We ran r2SCAN on Al on Ta's site in a stack of amorphous Ta2O5 between TiN(001) electrodes with 5.2 more O per nm² (10.0 Å from the electrode's outer plane at interface 1, in the amorphous Ta2O5, at a site bonded to 7 O, 8.6×10¹³ per cm²) (remark: one site in one model) and found that its charge state at the electrode's Fermi level is -2 e, its number of Bader electrons that the electrode gains from the defect is -0.57, its Bader charge of the Al atom is 2.60 e and its length of the Al atom's shortest bond, to O is 1.810 Å.